DFT results

Crystal; Space group; Case; Functional; Result
BaCa2Al; P4/mmm; on the lattice of BaCa2Mg; r²SCAN; "mean nearest-neighbor separation 3.529 Å; ⟨d_NN⟩ (Al site, 8-fold coordination) 3.361 Å"
LaCo2B2; Fddd; on the lattice of YCo2B2; r²SCAN; "mean nearest-neighbor separation 2.130 Å; ⟨d_NN⟩ (La site, 18-fold coordination) 2.977 Å"